Calculated properties

At the LDA level, BaN₂Se₄SrTa₂ in I4mm, No. 107 shows a density of states N(E) averaged over approximately E_F ± 0.2 eV of 0.164 states/eV per atom.
Experimentally, unstrained CSi (3C, F-43m) has a smallest direct gap of 6.0 eV (298 K). At the HSEsol level, 3C-CSi in F4̄3m, No. 216 (+0.5% biaxial strain in the (110) plane) shows a computed minimum vertical band gap of 5.611 eV.
According to vdW-DF3-opt2, intermetallic HfNi₅Al₄ in P4/mmm, No. 123 has a mean atomic volume of 12.6 Å³/atom.
According to HLE17, Sb3GaS4Te2 in Cm has a CBM effective mass of 0.53 m₀.
At the PBEsol level, intermetallic CaLaNiCu in Amm2, No. 38 (-4.5% uniaxial strain along [001], other dimensions held) shows a frequency of the lowest Γ-point optical mode (negative values denote imaginary frequencies) of 88.41 1/cm.
At the B1WC level, HgInI in F-43m shows a computed minimum vertical band gap of 2.555 eV.
According to r²SCAN+rVV10, Pd2Te in P63/mmc has a mean atomic volume of 19.2 Å³/atom.
At the MACE-MPA-0 (machine-learned potential) level, Bi2O2Te in I4/mmm shows a mean atomic volume of 20.6 Å³/atom.
At the vdW-DF-cx level, intermetallic W₂Al in P6₃/mmc, No. 194 shows a density of states N(E) averaged over approximately E_F ± 0.2 eV of 0.697 states/eV per atom.
At the r²SCAN level, magnesium lead tin sulfide (MgPb₂SnS₄) in P2/m, No. 10 shows a minimum first-shell distance around Mg of 2.721 angstrom and a distance from magnesium to the furthest atom in its first coordination sphere of 2.741 angstrom.
At the r²SCAN+D3(BJ) level, bismuth indium sulfide (Bi₃InS₆) in R3m, No. 160 (+1.5% biaxial strain in the (0001) plane) shows a mean atomic volume of 25.5 Å³/atom.
According to PBEsol, Ta2Pb in I4/mmm (-3.6% biaxial strain in the (110) plane, other dimensions held) has a density of states N(E) averaged over approximately E_F ± 0.2 eV of 0.393 states/eV per atom, an average band velocity magnitude at E_F of 5.257 10⁵ m/s, a strain energy of 67.81 meV atom⁻¹ and an average in-plane stress (σ_xx + σ_yy)/2 (tensile > 0) of -17.34 GPa.